Computed values

| Formula | Symmetry | Theory | Result | experiment |
|---|---|---|---|---|
| TiAl$_2$Si (112) | P4$_2$/mmc | r²SCAN | E$_{surf}$ 1.3 J m⁻² | - |
| AlSb | P6$_3$mc | HSE | theoretical minimum direct band gap 1.81 eV; theoretical SOC-corrected band gap 1.50 eV | AlSb (F-43m): band gap = 1.6 eV (300 K); AlSb (cubic): smallest direct gap = 2.3 eV (4.2 K, at the Γ point) |